DFT results

compound & case & method & computed E_gap [eV] \\
\hline
niobium molybdenum rhenium sulfide NbMo2ReS8 & free-standing 2D crystal, biaxially strained in plane by +2% & HSE & 1.33 \\